Computed values

cubic Laves phase YbFe2 by r²SCAN => G-modulus 34.6 GPa, Young modulus 89.4 GPa, Poisson's coefficient ν 0.29, calculated density 9.48 g/cm³, bulk modulus of elasticity 71.4 GPa, A^U 0.05
YCu4Zn8 (space group I4/mmm) by r²SCAN => G-modulus 40.7 GPa, Young modulus 109 GPa, Poisson's coefficient ν 0.34, calculated density 7.78 g/cm³, bulk modulus of elasticity 111 GPa, A^U 0.74
Ca2MgFe(CO3)4 (space group #2) by r²SCAN+U => G-modulus 35.3 GPa, Young modulus 94.8 GPa, Poisson's coefficient ν 0.34, calculated density 3.08 g/cm³, bulk modulus of elasticity 95.4 GPa, A^U 3.0
TmRhSn (space group #189) by r²SCAN => G-modulus 48.0 GPa, Young modulus 127 GPa, Poisson's coefficient ν 0.33, calculated density 10.7 g/cm³, bulk modulus of elasticity 120 GPa, A^U 0.52
YPd2P2 (space group #139) by r²SCAN => G-modulus 57.1 GPa, Young modulus 151 GPa, Poisson's coefficient ν 0.32, calculated density 7.34 g/cm³, bulk modulus of elasticity 142 GPa, A^U 0.32
Ba3Si4 (space group #136) by r²SCAN => G-modulus 19.7 GPa, Young modulus 49.9 GPa, Poisson's coefficient ν 0.27, calculated density 3.97 g/cm³, bulk modulus of elasticity 35.6 GPa, A^U 0.27
tetragonal MnCuAs by r²SCAN => G-modulus 35.7 GPa, Young modulus 94.0 GPa, Poisson's coefficient ν 0.32, calculated density 7.09 g/cm³, bulk modulus of elasticity 82.1 GPa, A^U 0.72
ZrAu2Zn6 (space group #12) by r²SCAN => G-modulus 33.6 GPa, Young modulus 90.7 GPa, Poisson's coefficient ν 0.35, calculated density 10.3 g/cm³, bulk modulus of elasticity 98.5 GPa, A^U 1.8
Ca2Ti2SnO8 (space group #12) by r²SCAN => G-modulus 44.1 GPa, Young modulus 119 GPa, Poisson's coefficient ν 0.35, calculated density 4.19 g/cm³, bulk modulus of elasticity 128 GPa, A^U 2.4
La2IrAg (space group #11) by r²SCAN => G-modulus 15.8 GPa, Young modulus 43.2 GPa, Poisson's coefficient ν 0.37, calculated density 8.91 g/cm³, bulk modulus of elasticity 53.1 GPa, A^U 1.3
CuMg2V2O8 (space group #14) by r²SCAN => G-modulus 61.3 GPa, Young modulus 156 GPa, Poisson's coefficient ν 0.27, calculated density 3.95 g/cm³, bulk modulus of elasticity 108 GPa, A^U 0.25
MgTeO4 (space group #30) by r²SCAN => G-modulus 94.2 GPa, Young modulus 233 GPa, Poisson's coefficient ν 0.24, calculated density 5.45 g/cm³, bulk modulus of elasticity 148 GPa, A^U 0.52
Ba4Fe3O10 (space group #139) by r²SCAN+U => G-modulus 65.3 GPa, Young modulus 166 GPa, Poisson's coefficient ν 0.27, calculated density 6.34 g/cm³, bulk modulus of elasticity 121 GPa, A^U 0.25
C5H9Al3FN2O12P3 (space group P-1) by r²SCAN+rVV10 => G-modulus 18.4 GPa, Young modulus 47.8 GPa, Poisson's coefficient ν 0.30, calculated density 2.16 g/cm³, bulk modulus of elasticity 32.1 GPa, A^U 3.1
SrMg5In6 (space group #65) by r²SCAN => G-modulus 18.4 GPa, Young modulus 48.0 GPa, Poisson's coefficient ν 0.31, calculated density 5.09 g/cm³, bulk modulus of elasticity 41.6 GPa, A^U 0.18
Y4PdPt2 (space group #166) by r²SCAN => G-modulus 29.5 GPa, Young modulus 79.9 GPa, Poisson's coefficient ν 0.35, calculated density 8.53 g/cm³, bulk modulus of elasticity 91.4 GPa, A^U 0.33